HfTiO4 (P2/c), (001) surface, 10.3 Å film / GGA-PBE / ionization potential 6.09 eV
Fe2 Mn1 Ni3 (110) surface (#47), d_slab = 4.0 Å / MACE-MPA-0 (machine-learned potential) / γ_surf 1.78 J m⁻²
MgAg (R-3m) / GGA-PBE / DOS within ~0.4 eV of EF 0.310 states/eV per atom
rock salt TiC (001) surface (#225), d_slab = 12.9 Å / SCAN (remark: doubtful: it includes the strain energy of another functional's geometry) / γ_surf 1.78 J m⁻² [lab value: TiC (Fm-3m): mean surface energy 1.19 J/m² (polycrystal)]
Ga1 S1 (#160), 2D sheet, 2-layer slab / PBE+D3(BJ) / avg. NN distance rNN 2.356 Å / thickness d from the bottommost to the topmost atom 12.39 Å / mean interlayer spacing ⟨d⟩ 7.727 Å
B1 LiCl, Se incorporated on the Cl sublattice, 1-in-27 replacement / GGA-PBEsol / net μ_spin per cell 1 Bohr magnetons / largest atomic spin magnetic moment 0.318 Bohr magnetons
Al1 In1 O6 Sc2 (#8) / MACE-MPA-0 (machine-learned potential) / Debye temperature from elastic constants 503.2 K
B4 Hf1 Mg1 (#47), Li incorporated on the Mg sublattice, 1-in-4 replacement / GGA-PBE (remark: doubtful: it includes the strain energy of another functional's geometry) / ΔE_sub 0.17 eV